First-principles data

LDA run on Ag2SbAlS4 (P1), neutral missing Sb atom (V_Sb), 32-atom supercell, elemental reference states (remark: doubtful: it includes the strain energy of another functional's geometry) finished: defect formation enthalpy ΔHf = 2.42 eV
PBEsol run on (010) AuCuNi3Sn2 surface (Cm), 7.8-Å-thick slab finished: mean density of states in a window of roughly ±0.2 eV centred on EF = 0.701 states/eV per atom